At the hybrid DFT (HSE06) level, O atom adsorbed on the surface of a freestanding 1T-SnS2 monolayer (remark: the same atoms are lower as another defect; such sites, shapes and spins missed their lab check) shows a total spin magnetization for charge state 0 of 0.0 μ_B, a d_min(O–S) in charge state 0 of 1.57 Å, an O atom height h relative to the outer atomic plane of the sheet at charge 0 of 0.28 Å and a Bader charge of O for the defect in charge state 0 of -1.25 e. According to TASK, NiAs-type PtBi (P63/mmc) (remark: not checked against measurements) has a combined area of the spin-up and spin-down Fermi surfaces of 30.9 Å⁻², an average carrier speed at the Fermi level of 11.2 ×10⁵ m/s and an electronic density of states at the Fermi energy, N(EF) of 0.411 states/(eV atom). At the r2SCAN-D4//ωB97X-D3(BJ) level, an intermediate of the gas-phase ligand exchange Al(CH3CH(CH3)O)(CH3)2 + AlH3 → AlH(CH3)2 + AlH2(CH3CH(CH3)O) (spin singlet, original and newly formed bonds coexisting) (remark: not checked against measurements) shows a ΔH(298 K) relative to separated reactants of -198.4 kJ mol⁻¹. At the ωB97M-V//ωB97X-D3(BJ) level, gaseous MoOCl2(NHMe2) (name: dichloro(dimethylamine)oxomolybdenum) (remark: not checked against measurements; a ground state's spin is unsure) shows an adiabatic ionization potential of 7.31 eV. According to ωB97M-V//ωB97X-D3(BJ), the gas-phase DEA reaction MnH(CO)4 + e⁻ → Mn(CO)4⁻ + H (remark: not checked against measurements; far from the other functionals; the double hybrid and the other functionals disagree) has a thermochemical onset at 0 K of 0.93 eV. At the CCSD(T)//PBE0-D3(BJ) level, the gas-phase reaction SnMe(NMe2)3 + HF → SnMeF(NMe2)2 + HNMe2 (remark: not checked against measurements) shows a ΔH_298K for the reaction of -61.5 kJ mol⁻¹. According to ωB97M-V/SMD//B3LYP-D4, the aqueous cleavage of the In-N bond of In(OH)2(H2O)-NH2 (a cluster model of InN) by HBr (3 further explicit waters, etchant at 1 mol/L, its parts already together, a path on which the metal first binds the new group) (remark: this method missed its lab check; the change with temperature is unreliable; the metal has fewer neighbors than in many solids, so may react far more easily than its film; the metal may hold too few waters; ωB97M-V's barriers on metals are below measured ones) has a Gibbs free energy of activation ΔG‡ at 80 °C for the greatest climb from the reactants or any previously reached minimum of 39.9 kJ mol⁻¹ and a common logarithm of the transition-state theory (TST) rate per bond per second with 1 molar pre-associated etchant at 80 °C of 7.0. At the r2SCAN+rVV10 level, 7.6 HF/nm² adsorbed on hydroxylated monoclinic HfO2(001) with an initial bridging-OH coverage of 7.6 nm⁻² (cell area 1.05 nm²) (remark: a rebuilt layer, which a real surface needn't reach; from a provisional projection) shows a pre-modification mean ICOHP of the back bonds to O that survive, at surface Hf that becomes bonded to 1 added F of -4.55 eV and a mean ICOHP of the intact Hf–O back bonds after modification, for surface Hf bonded to 1 added F of -4.20 eV. At the PBE0-D3(BJ) level, the gas-phase reaction ZrCp2Cl2 → ZrCpCl2 + Cp shows a shortest Zr-C bond length to the leaving ligand in the reactant of 2.493 Å, a maximum Zr–C bond distance to the dissociating ligand in the undissociated reactant of 2.534 Å, a total bond order to the leaving ligand (Wiberg-Mayer analysis) of 1.29, a Σq_Bader over the atoms of the leaving ligand, reactant state of -0.42 e and a vertical bond dissociation energy, electronic energy only of 464 kJ mol⁻¹. At the B3LYP-D4/C-PCM level, the second transition state in the aqueous oxidation of the Si-Si bond of SiH2(OH)-SiH2SiH3 (a cluster model of silicon) by HO2⁻ (3 further explicit waters, etchant at 1 mol/L, multistep oxidation; at this point: Si-O forms, Si-Si breaks, O-O breaks and H transfer) shows a Si–Si_LG distance (LG: leaving group) of 2.513 Å and an imaginary-mode frequency νi (magnitude) of 341 cm-1. At the r2SCAN + T-matrix and Boltzmann transport level, the P_N defect in β-Si3N4 (N Wyckoff site 6h, neutral charge state, P displaced from the site on relaxation, defect density 1 × 10²⁰ cm⁻³) (remark: this method missed its lab check; this method makes the pure crystal's conductivity far too high) shows an average defect scattering rate of 2 THz phonons from the force-constant difference alone of 0.31 ns⁻¹, an average defect scattering rate of 3 THz phonons from the force-constant difference alone of 3.9 ns⁻¹, an average defect scattering rate of 4 THz phonons from the force-constant difference alone of 7.4 ns⁻¹, an average defect scattering rate of 6 THz phonons from the force-constant difference alone of 82 ns⁻¹, an average defect scattering rate of 8 THz phonons from the force-constant difference alone of 110 ns⁻¹ and an average defect scattering rate of 12 THz phonons from the force-constant difference alone of 90 ns⁻¹. At the rev-vdW-DF2 level, an adlayer of Cp on Si-terminated C49-TiSi2(021) (axes a < c < b) (A = 1.36 nm²) shows a Φ(θ = 0.7 nm⁻²) of 4.55 eV, an average Bader charge per adsorbate at a coverage of 0.7 nm⁻² of -0.61 e, a Φ(θ = 1.5 nm⁻²) of 4.25 eV, an average Bader charge per adsorbate at a coverage of 1.5 nm⁻² of -0.64 e, a Φ(θ = 2.2 nm⁻²) of 4.00 eV and an average Bader charge per adsorbate at a coverage of 2.2 nm⁻² of -0.95 e. At the DFT (LDA) level, HfO2:Sc (Pca2₁, 6.25% cation-site substitution, 1.56% of O sites vacant for charge balance) (film orientation (111), biaxial strain -3%, alloy model: one Hf30Sc2O63 SQS, domain state: single, tensor axes: 1 = long axis, 3 = P direction from the fluorite reference) (remark: not checked against measurements) shows an elastic stiffness constant C11 of 466 GPa, an elastic stiffness constant C22 of 426 GPa, an elastic stiffness constant C33 of 405 GPa, an elastic stiffness constant C23 of 155 GPa, an elastic stiffness constant C13 of 169 GPa and an elastic stiffness constant C12 of 213 GPa. At the ωB97X-D3(BJ) level, the reactant complex of the gas-phase addition MoOCl4 + N2H4 → Mo(NH2NH)(OH)Cl4 (singlet) shows a distance between the H and N atoms whose bond is broken in the reaction of 1.02 Å, a H-N MBO (bond broken on reaction) of 0.95, a r_Mo–N (bond formed during the reaction) of 2.42 Å, a Mo–N Mayer BO (bond made in the reaction) of 0.42, a r_H–O (bond formed during the reaction) of 4.48 Å and a H–O Mayer BO (bond made in the reaction) of 0.00. At the DD-PBE0 on HSE06 geometries level, the Mg_Si defect in diamond cubic Si (Fd-3m, cubic) (charge -1, spin 1/2, about C3v symmetry, nucleus: Si with 3 Si at 2.32 to 2.33 Å and 1 Mg at 2.66 Å, with the most spin) (remark: the isotropic part lacks core polarization) shows a ²⁹Si isotropic hf coupling (Axx + Ayy + Azz)/3 of -73.5 MHz and a ²⁹Si anisotropic hyperfine parameter b (with A∥ = a + 2b) of -43.6 MHz. At the r2SCAN+rVV10 with PBEsol's Born charges and ε∞ level, a (110) superlattice of perovskite SrTiO3 and LaAlO3 (1 and 1 cation planes in turn, stress-free, space group Pmma, pseudocubic axes a ≤ b, single domain at 0 K and fixed strain) (remark: this method missed its lab check; omits the quantum motion that keeps real SrTiO3 non-polar) shows an average total (electronic + ionic) dielectric constant of 40.4, a zero-frequency relative permittivity along the layer normal of 49.0, a static εr (E ∥ a) of 37.2, a zero-frequency dielectric constant for E ∥ b of 37.2 and a total (ionic + electronic) dielectric constant in the c direction of 46.8. At the transition-state theory on rev-vdW-DF2//r2SCAN+rVV10 level, the reaction WF6 → WF5* + F* at a full inhibitor layer of (dimethylamino)trimethylsilane (bound by SiMe3(NMe2) + H* → SiC3H9* + C2H7N; 2.8 per nm²), less one molecule per cell, on a-SiO2 slab with 4.1 surface OH per nm² (1.45 nm² slab cell, gas phase at 10 Pa) (remark: not checked against measurements; an unconfirmed saddle; one patch of a glass that a learned potential made; the slab has a lower form; with estimated vibrations) shows a decadic logarithm of the rate coefficient in s⁻¹ for reaction out of the adsorbed state at 400 °C of 5.4. According to r2SCAN-D4//ωB97X-D3(BJ), the gas-phase dissociative electron attachment e⁻ + RhCp(C2H4) → Rh(C2H4)⁻ + Cp (remark: not checked against measurements) has a thermochemical onset at 0 K of 2.61 eV. At the HSE06 on r2SCAN geometries level, a Zn atom (neighbours O at 1.98, 2.00 and 2.02 Å; H at 1.59 Å; nearest metal In at 2.87 Å; 1.59 Å from the defect) at an O vacancy holding one H (charge +1; as H on metal; the missing O was bonded to 1 In and 2 Zn; nearest metals Zn at 2.0 Å, Zn at 2.2 Å, In at 2.5 Å, Zn at 3.0 Å and In at 3.1 Å) in amorphous In-Ga-Zn oxide (In:Ga:Zn = 2:1:3) (remark: such values missed their lab check; a learned potential made the glass) shows a ⁶⁷Zn quadrupolar coupling constant C_Q of -22.7 MHz and an electric-field-gradient (EFG) asymmetry η of 0.34. At the PBEsol ΔSCF on HSE06 geometries level, the mean line of the regular Ga atoms inside the In0.5Ga0.5As in a stack of coherently strained In0.5Ga0.5As on InP(001) (remark: one small model of the interface; the alloy is an ordered stand-in) shows a Ga 2p binding energy relative to gas-phase GaCl3 (solid referenced to the In0.5Ga0.5As valence band maximum, gas to the vacuum level) of -9.07 eV. At the ωB97X-D3(BJ) level, gaseous SnCl4(NMe3) (name: tetrachloro(trimethylamine)tin) shows a shortest Sn–Cl bond length (central atom to ligand) of 2.322 Å, a longest Sn–Cl distance from the central atom to a ligand of 2.331 Å, a Sn–N interatomic distance of 2.364 Å, a θ_min(Cl–Sn–Cl) of 94 deg, a largest angle subtended at Sn by two Cl atoms of 120 deg and a Cl-Sn-N bond angle (min.) of 85 deg. According to PBE0-D3(BJ)//ωB97X-D3(BJ), HfH2F2 → HfH2F + F (gas phase) (remark: not checked against measurements; a structure keeps a stray imaginary mode) has a bond cleavage energy at 0 K of 7.10 eV. At the DFT (r2SCAN) level, an isolated [110] nanowire with a diameter of 0.63 nm, made of Cu (Fm-3m, cubic) (temperature 300 K, axial current flow, 7 atoms in the 1D unit cell) (remark: not checked against measurements) shows a ballistic quantum conductance at ΔEF = -0.2 eV of 4.99 G₀, a ballistic quantum conductance at ΔEF = -0.1 eV of 5.55 G₀, a ballistic quantum conductance at ΔEF = +0.1 eV of 6.00 G₀ and a ballistic quantum conductance at ΔEF = +0.2 eV of 5.96 G₀. According to PBE0-D3(BJ)//ωB97X-D3(BJ), the reactant complex of the gas-phase reaction MoOF4 + SiH(OSiH3)3 → MoH(O)F3 + SiF(OSiH3)3 (singlet; second reactant: a molecular model of a hydride; surface modeled: silica) (remark: not checked against measurements) has a ΔH(298 K) relative to separated reactants of -50.9 kJ mol⁻¹.